Simulation summary

Task: estimate the HSE06 result for substitutional Fe on an In site with added H near the amorphous HfO2/amorphous In2O3 interface (3.0 Å deep in a-In2O3, measured from interface 1) (remark: one site in one model; a metastable level; the glass itself may hold the carrier; includes a wider rearrangement of the stack; involves a charge at which the stack's own anions bond to each other; not checked against measurements).
Answer: transition level above valence band of amorphous In2O3 (+3/+2) 1.62 eV